1. α-cristobalite SiO2(101) with 4.9 single silanols per nm², reaction O-Co(iPr-amd)* + H2S → O-Co(SH)* + HiPr-amd (co-reactant's ligand exchange; following O-H* + Co(iPr-amd)2 → O-Co(iPr-amd)* + HiPr-amd; the grafted Co is bonded to one O and one OH of the surface; iPr-amd = N,N'-diisopropylacetamidinato), 1.63 nm² cell: ωB97M-V//r2SCAN+rVV10 (remark: r2SCAN+rVV10 missed its lab check on barriers; the reference surface isn't in its lowest form; the reference surface relaxed to a lower form) energy barrier measured from the adsorbed state 0.23 eV, TS energy vs. separated reactants -0.21 eV, reverse reaction barrier relative to the adsorbed product state 0.69 eV, overall reaction barrier, maximum energy rise from any state to a subsequent state, including product desorption 1.32 eV
2. H-covered Ge(111), reaction GeH4(g) + H* → GeH3* + H2(g) (exchange with a surface group; the molecule's Ge atom gives one of its own H atoms to the leaving group, and takes the surface's) at a surface Ge atom, 1.25 nm² surface cell: HSE06-D3(BJ)//r2SCAN+rVV10 (remark: not checked against measurements) energy barrier measured from the adsorbed state 2.14 eV, TS energy vs. separated reactants 1.93 eV, reverse reaction barrier relative to the adsorbed product state 2.52 eV, overall reaction barrier, maximum energy rise from any state to a subsequent state, including product desorption 2.14 eV
3. (0001) surface of β-Si3N4 covered with NH2 (6.0 nm⁻²) and NH (6.0 nm⁻²), reaction N-SiH2(NEt2)* + NH3 + NH3 → N-SiH2(NH2)* + HNEt2 + NH3 (co-reactant's ligand exchange; following N-H* + SiH2(NEt2)2 → N-SiH2(NEt2)* + HNEt2; the grafted Si is bonded to one NH of the surface), 1.50 nm² supercell: HSE06-D3(BJ)//r2SCAN+rVV10 with a CCSD(T) cluster correction (remark: r2SCAN+rVV10 missed its lab check on barriers) reaction barrier with respect to the adsorbed initial state 1.44 eV, energy of the transition state with respect to the infinitely separated reactants 0.78 eV, reverse barrier height measured from the adsorbed product state 1.35 eV
4. dimerized Si0.5Ge0.5(100)-(2×1) with all dimer atoms singly capped by fluorine, etch step (*Ge)(*Si)(*SiF)GeF + HF(g) → (*Si)(*SiF)GeF2 + *GeH (HF breaking the Ge-Ge back bond), at the reacting Ge, whose initial neighbours F, Si, Si and Ge sit at 1.75, 2.40, 2.47 and 2.43 Å, with cleavage of the 2.43 Å bond, lateral cell area 1.22 nm²: HSE06-D3(BJ)//r2SCAN+rVV10 (remark: r2SCAN+rVV10 missed its lab check on barriers; one random arrangement of the alloy) activation energy E_a with respect to the adsorbed reactant state 1.91 eV, E_TS (relative to separated reactants) 1.45 eV, back-reaction barrier 1.02 eV